First-principles data

compound	case	functional	remark	energy relative to the bulk monoclinic (P21/c) phase and free H2O at 0 K [meV per cation]
slab model of the monoclinic Hf₀.₅Zr₀.₅O₂ (010) surface (P21/c, free-standing, 6 cation layers)	cations ordered in alternating Hf and Zr planes, 2 H₂O per surface, in-plane cell area 27 Å²	r²SCAN on r²SCAN+rVV10 geometries	not checked against measurements	-55.6
free-standing (110) slab of tetragonal (P42/nmc) HfO₂ with 8 cation layers	Miller indices referred to a 3.6 × 3.6 × 5.2 Å cell, 2 H₂O adsorbed per 26 Å² surface cell on each side	PBEsol on r²SCAN+rVV10 geometries	not checked against measurements; it may have no barrier to the lower form; only metastable	67.8